Computed values

crystal & case & method & remark & reaction barrier with respect to the adsorbed initial state [eV] & E_TS relative to the separated reactants [eV] & backward activation energy from the adsorbed product complex [eV] & largest energy rise from any state to any later state along the reaction coordinate, including product desorption [eV] \\
\hline
α-cristobalite SiO₂(101) slab with 4.9 single Si–OH groups per square nanometer of surface & reaction B-O-H* + SiCl4 → B-O-SiCl3* + HCl (next cycle's ligand exchange; following O-H* + BCl3 → O-BCl2* + HCl and then O-BCl2* + H2O → O-BCl(OH)* + HCl and then O-BCl(OH)* + H2O → O-B(OH)2* + HCl; the grafted B is bonded to one O of the surface), cell area 1.63 nm² & HSE06-D3(BJ)//r2SCAN+rVV10 & r2SCAN+rVV10 missed its lab check on barriers & 1.18 & 0.66 & 1.22 & 1.18 \\